DFT results

eta-Mn3N2, spins alternating (110) planes by r²SCAN -> mass per unit volume 6.097 g cm⁻³, average nearest-neighbour interatomic distance 1.992 angstrom
HfPt2P2 (hafnium platinum phosphide) (P-3m1, #164) by rMS-RPBEl -> near-Fermi-level density of states (DOS, window half-width ≈ 0.2 eV) 0.467 states/eV per atom